Computed values

* bare m-HfO2(001) surface, surface O atom (bonded to 2 Hf, and to Al of the adsorbate; 0.1 Å above the adsorbate-free surface's top heavy atom; O-Hf 1.98 to 2.39 Å, O-adsorbate Al 1.79 Å) beside reacted AlEt3 (split into C4H10Al (on Hf and O) and C2H5 (on Hf)), coverage = 0.95/nm2: PBEsol ΔSCF on r²SCAN+rVV10 geometries (remark: its lab check passed, but had no case like this; the surface is metastable, as it has a lower form; other products may be lower) O 1s BE (vs. E_vac of the adsorbate-free surface, one-point calibration to experiment) 535.68 eV, binding energy offset of the oxygen 1s photoemission peak from the substrate's own peak -0.50 eV